First-principles data

At the GGA-PBEsol level, germanium substituting for silicon in ZnNb4Si in P4/mcc (1/4 substitution) shows a mean density of states in a window of roughly ±0.4 eV centred on EF of 0.708 states/eV per atom.